Computed values

Nb2Pd (Fmmm), +0.5% biaxial strain in the (100) plane by HSE06 => density of states N(E) averaged over approximately E_F ± 0.2 eV 0.550 states/eV per atom, mean Fermi speed 6.261 10⁵ m/s, energy difference ΔE with respect to the unstrained lattice 0.417 meV atom⁻¹, average in-plane stress (σ_xx + σ_yy)/2 (tensile > 0) 0.801 GPa
rhombohedral Hf2Ta3Pt (R-3m) by r2SCAN => density of states N(E) averaged over approximately E_F ± 0.2 eV 0.663 states/eV per atom
AuIn2 (Fm-3m), +0.5% biaxial strain in the (110) plane by LDA => density of states N(E) averaged over approximately E_F ± 0.2 eV 0.336 states/eV per atom, mean Fermi speed 11.94 10⁵ m/s, energy difference ΔE with respect to the unstrained lattice 0.195 meV atom⁻¹, average in-plane stress (σ_xx + σ_yy)/2 (tensile > 0) 0.415 GPa
orthorhombic ordered Ta0.5Nb0.5MoP2 (Amm2) by HSE06 => density of states N(E) averaged over approximately E_F ± 0.2 eV 0.375 states/eV per atom